DFT results

- hydroxylated monoclinic HfO2(-111), with 2.3 terminal OH and 2.3 bridging OH per nm², HfCl4 adsorbed on a full inhibitor layer of aniline (bound by aniline + OH* → C6H6N* + H2O; 4.6 per nm²), 1.31 nm² cell: HSE06-D3(BJ)//r2SCAN+rVV10 (remark: not checked against measurements) molecular adsorption energy (negative if bound) -0.46 eV
- bare TiN(100) surface, tricarbonyl(trimethylenemethane)ruthenium adsorbed on a full inhibitor layer of benzaldehyde (bound by benzaldehyde → benzaldehyde*; 2.2 per nm²), cell footprint 1.78 nm²: r2SCAN+rVV10 (remark: not checked against measurements) molecular adsorption energy (negative if bound) -0.53 eV
- methylated amorphous SiO₂ with 2.8 Si-CH₃/nm² and 1.4 OH/nm² (model of SiOCH), bis(1-dimethylamino-2-propoxo)nickel adsorbed on a full inhibitor layer of (dimethylamino)trimethylsilane (bound by SiMe3(NMe2) + H* → SiC3H9* + C2H7N; 0.7 per nm²), cell footprint 1.45 nm²: ωB97M-V//r2SCAN+rVV10 (remark: not checked against measurements; one patch of a glass that a learned potential made; the slab may have a lower form) molecular adsorption energy (negative if bound) -1.01 eV
- bare Cu(111), tetraisopropoxohafnium adsorbed on a full inhibitor layer of acetic acid (bound by AcOH → C2H3O2* + ½ H2; 6.7 per nm²), 1.48 nm² cell: r2SCAN+rVV10 (remark: not checked against measurements) molecular adsorption energy (negative if bound) -0.82 eV
- Ru(0001), with a quarter layer of O in hcp hollows (2×2), bis(ethylcyclopentadienyl)ruthenium adsorbed on a full inhibitor layer of butanethiol (bound by BuSH → C4H9S* + ½ H2; 5.7 per nm²), less one molecule per cell,, 1.76 nm² cell: rev-vdW-DF2//r2SCAN+rVV10 (remark: not checked against measurements; the reference layer relaxed to a lower form) molecular adsorption energy (negative if bound) -0.55 eV
- bare tungsten(110), HfCl4 adsorbed on a full inhibitor layer of butanethiol (bound by BuSH → C4H9S* + ½ H2; 6.1 per nm²), less one molecule per cell,, cell footprint 1.48 nm²: optB88-vdW//r2SCAN+rVV10 (remark: not checked against measurements; the reference layer relaxed to a lower form) molecular adsorption energy (negative if bound) -0.59 eV
- Cl/Si(100)-(2×1) at one Cl per dimer atom, (1-ethyl-1,4-cyclohexadiene)(ethylbenzene)ruthenium adsorbed, cell footprint 1.18 nm²: HSE06-D3(BJ)//r2SCAN+rVV10 (remark: not checked against measurements; an electron probably moves on adsorption; crowded by its periodic images; its electronic state is in doubt) molecular adsorption energy (negative if bound) -0.74 eV
- pristine amorphous Al₂O₃, tricarbonyl(2,3-dimethylbutadiene)ruthenium adsorbed, cell footprint 1.11 nm²: HSE06-D3(BJ)//r2SCAN+rVV10 (remark: not checked against measurements; one patch of a glass that a learned potential made) molecular adsorption energy (negative if bound) -1.25 eV